First-principles data

| formula | symmetry | system | theory | remark | static k value | observed |
|---|---|---|---|---|---|---|
| monoclinic MgZn₅S₂Se₄ | Cm | -0.5% axial strain in the [001] direction | PBEsol | - | 9 | - |
| KH2SI | Pmma | - | r2SCAN | - | 4 | - |
| ilmenite sodium niobate | - | (0001) in-plane biaxial strain of +1% | r2SCAN | - | 15 | unstrained NaNbO3 (perovskite, Pbcm): static permittivity = 350 |
| tetragonal LiClF₄ | I4̄ | - | r2SCAN | - | 6 | - |
| Cs2SeI4 | I4/mmm | +1.5% biaxial strain in the (001) plane | r2SCAN | - | 7 | - |
| monoclinic Cs₂Li₃I₅ | C2/m | P = 6 GPa | r2SCAN | - | 7 | - |
| orthorhombic MgHgS₂ | Pmc2₁ | - | PBEsol | doubtful | 11 | - |
| monoclinic PbN₃Cl | P2₁/m | +1.6% axial strain in the [001] direction | r2SCAN | - | 44 | - |
| orthorhombic vanadium pentoxide | Pmmn | (100) in-plane biaxial strain of +1.5% | PBEsol | - | 17 | unstrained V2O5 (Pmmn): static permittivity = 13.8 |
| rhombohedral Ra₂AsI | R3̄m | - | PBEsol | doubtful | 14 | - |
| cubic Cs₂SrOsO₆ | Fm3̄m | - | r2SCAN | - | 14 | - |
| rhombohedral BiGaF₆ | R3̄ | - | r2SCAN | - | 10 | - |
| monoclinic Zn₄SSe₃ | Cm | ε_biax = -1.5% in the (001) plane, all other strains zero | r2SCAN | - | 9 | - |
| triclinic InBiTa₂O₈ | P1̄ | - | PBEsol | - | 38 | - |
| rhombohedral zinc silicon nitride (ZnSiN₂) | R3m | - | PBEsol | doubtful | 11 | - |
| orthorhombic SrMg₂Zr₂O₇ | Imm2 | fixed SrMg₂Ti₂O₇ cell | PBEsol | - | 41 | - |